the Al_Ta substitutional defect at the (11-22) twin boundary in WC-type TaN (site of lowest segregation energy, one solute atom per 0.84 nm²) was studied in r²SCAN, where its distance between the aluminum solute and its closest nitrogen neighbor equals 1.95 angstrom, its distance between the aluminum solute and its closest tantalum neighbor equals 2.64 angstrom, its Hirshfeld spin moment of the Al solute equals 0.02 Bohr magnetons and its Voronoi cell volume of the Al solute equals 15.5 Å³.